Simulation summary

* (1 0 0) BaIn2Te4 surface in I422, 16.9 Å film: r2SCAN+D3(BJ)-ATM specific surface energy 0.29 J/m^2
* (0 1 0) MnPt3Cu surface in Cmcm, 9.2 Å film: HSE12s (remark: not the ground state; doubtful: it includes the strain energy of another functional's geometry) specific surface energy 1.66 J/m^2
* (1 0 0) GdAu2Si2 surface in I4/mmm, 8.5 Å film: PET-OMat-S (machine-learned potential) specific surface energy 1.13 J/m^2
* RuRh3 in P63/mmc, (0001) surface, 4.3 Å film: HISS (remark: doubtful: it includes the strain energy of another functional's geometry) specific surface energy 2.28 J/m^2
* (1 1 0) Sc5Si2Te2 surface in Cmce, 12.9 Å film: r2SCAN specific surface energy 1.32 J/m^2
* CoPbO6At in P312, (11-20) surface, 7.8 Å film: SOGGA (remark: doubtful: it includes the strain energy of another functional's geometry) specific surface energy 0.68 J/m^2
* (0 1 0) IrPtGe2 surface in P21/m, 5.5 Å film: WC (remark: doubtful: it includes the strain energy of another functional's geometry) specific surface energy 1.71 J/m^2
* (1 1 0) VCo4Al5 surface in P4/mmm, 4.0 Å film: SevenNet-0 (machine-learned potential) specific surface energy 2.24 J/m^2
* (0 1 0) Ga2AlBAs4 surface in Cm, 9.6 Å film: HISS (remark: doubtful: it includes the strain energy of another functional's geometry) specific surface energy 0.72 J/m^2
* Au2AgAl in P4/mmm, (110) surface, 4.4 Å film: AM05 (remark: doubtful: it includes the strain energy of another functional's geometry) specific surface energy 1.24 J/m^2
* (10-10) AuBi surface in P63/mmc, 11.9 Å film: PBEsol specific surface energy 0.55 J/m^2
* (11-20) ordered W0.5Mo0.5Ge surface in P-6m2, 9.5 Å film: r2SCAN specific surface energy 2.14 J/m^2
* (1 0 1) La2Rh2Pd surface in P4/mbm, 6.9 Å film: optB88-vdW (remark: doubtful: it includes the strain energy of another functional's geometry) specific surface energy 1.28 J/m^2
* (10-10) HfZr2C3 surface in P-3m1, 11.4 Å film: r2SCAN+rVV10+SOC specific surface energy 4.23 J/m^2
* (0 0 1) BaZnSn2 surface in Cmcm, 9.5 Å film: HSE06 (remark: doubtful: it includes the strain energy of another functional's geometry) specific surface energy 0.57 J/m^2
* (1 0 0) NaNpCO5 surface in Pmn21, 7.3 Å film: MACE-MPA-0 (machine-learned potential) specific surface energy 0.79 J/m^2
* (0 1 0) PtPdSi surface in Amm2, 3.7 Å film: PBEsol specific surface energy 2.01 J/m^2
* (1 1 0) K3CrH6 surface in Fm-3m, 5.9 Å film: HSE06 specific surface energy 0.31 J/m^2
* (1 1 1) Mg6Si2N surface in Fm-3m, 4.9 Å film: LDA (remark: doubtful: it includes the strain energy of another functional's geometry) specific surface energy 0.87 J/m^2
* V5MoFe4 in P4/mmm, (110) surface, 4.1 Å film: r2SCAN (remark: doubtful) specific surface energy 2.41 J/m^2
* (1 1 0) Sr3BeN2O surface in P4/mmm, 10.6 Å film: MACE-MPA-0 (machine-learned potential) specific surface energy 0.54 J/m^2
* Ni3Si in I4/mmm, (100) surface, 3.5 Å film: HSE06 (remark: doubtful: it includes the strain energy of another functional's geometry) specific surface energy 2.02 J/m^2
* (1 0 0) Ag4Al7 surface in C2/m, 9.1 Å film: HSE06 (remark: doubtful: it includes the strain energy of another functional's geometry) specific surface energy 0.87 J/m^2
* (1 0 0) YPd5Al2 surface in I4/mmm, 8.2 Å film: PBEsol specific surface energy 1.72 J/m^2